DFT results

Task: estimate the SevenNet-0 (machine-learned potential) result for antiperovskite Co4N ((111) biaxial strain, ε∥ = +3%, ε⊥ = 0).
Answer: E_strained − E_unstrained 28.10 meV atom⁻¹ and avg. in-plane stress (+ = tension) 13.29 GPa

Q: What does MACE-MPA-0+D3(BJ) (machine-learned potential) give for Ba3NiO4 (R-3c) (+2.4% uniaxial strain along [11-20], other dimensions held)?
A: The E_strained − E_unstrained is 4.165 meV atom⁻¹ and the longitudinal stress in uniaxial tension (+) or compression (−) is 2.805 GPa.

Q: What does r2SCAN give for GaAl3BP5 (R3m) (+2% biaxial strain in the (0001) plane)?
A: The E_strained − E_unstrained is 9.328 meV atom⁻¹ and the avg. in-plane stress (+ = tension) is 3.865 GPa.

Q: What does LDA give for trigonal SrZnCdF6 (P312, #149) ((0001)-plane biaxial strain: +1%)?
A: The E_strained − E_unstrained is 0.682 meV atom⁻¹ and the avg. in-plane stress (+ = tension) is 0.794 GPa.

Task: estimate the r2SCAN result for orthorhombic Ca2ThS4 (Cmmm, #65) (-4.5% uniaxial deformation along [001], cell otherwise fixed).
Answer: E_strained − E_unstrained 19.35 meV atom⁻¹ and longitudinal stress in uniaxial tension (+) or compression (−) -5.152 GPa

Q: What does LDA give for O3-NaCoO2 (R-3m, #166) ((0001)-plane biaxial strain: -2%)?
A: The E_strained − E_unstrained is 9.398 meV atom⁻¹ and the avg. in-plane stress (+ = tension) is -8.656 GPa.

Q: What does SCAN+rVV10 give for CuPt-ordered InAlP2 ((0001)-plane biaxial strain: -1%)?
A: The E_strained − E_unstrained is 2.752 meV atom⁻¹ and the avg. in-plane stress (+ = tension) is -1.795 GPa.

Q: What does r2SCAN+rVV10 give for θ-Al2O3 (C2/m, #12) (uniaxial strain ε = -1% along [010])?
A: The E_strained − E_unstrained is 1.114 meV atom⁻¹ and the longitudinal stress in uniaxial tension (+) or compression (−) is -3.856 GPa.